DFT results

We ran r2SCAN on Ba3Si2P4 (#15) and found that its r2SCAN gap without SOC is 0.69 eV.

When AgPd6Se8 (#148) is calculated with r2SCAN, the interband part of Im ε(ω) at a photon energy of 3 eV is 7.4 and the interband part of Im ε(ω) at a photon energy of 5 eV is 5.3.

We ran r2SCAN on V10Si6N (#162) and found that its total magnetic moment per atom is 0.1 μB/atom.

When Ag3RuF8 (C222) is calculated with r2SCAN, the occupation n_4d per Ag atom is 9.8, the barycentre of the filled part of the Ag 4d band referenced to the Fermi energy is -1.75 eV, the occupation n_4d per Ru atom is 5.4, the barycentre of the filled part of the Ru 4d band referenced to the Fermi energy is -5.12 eV, the occupation n_2p per F atom is 5.6 and the barycentre of the filled part of the F 2p band referenced to the Fermi energy is -4.85 eV.

We ran HSE06 on Co2Te2BrCl (Pmm2) and found that its max abs(m) in Co atomic spheres is 0.79 Bohr magnetons.

When SeBr2Cl3F6 (C2/m) is calculated with r2SCAN+rVV10, the occupation n_4p per Se atom is 1.1, the barycentre of the filled part of the Se 4p band referenced to the Fermi energy is -9.78 eV, the occupation n_4p per Br atom is 4.6, the barycentre of the filled part of the Br 4p band referenced to the Fermi energy is -3.11 eV, the occupation n_3p per Cl atom is 5.1 and the barycentre of the filled part of the Cl 3p band referenced to the Fermi energy is -2.56 eV.

When InPaGe2O8 (#119) is calculated with r2SCAN, the density-of-states mass of conduction electrons is 5.2 m_e, the CB effective density of states at 300 K is 3e+20 cm^-3, the energy separation between the two lowest conduction bands is 0.11 eV, the hole eff. mass is 2.5 m_e, the hole density-of-states effective mass is 7.3 m_e and the effective density of states for holes at T = 300 K is 4.9e+20 cm^-3.

We ran r2SCAN on Zr4Ru (#87) and found that its NN Zr–Ru separation is 2.82 Å.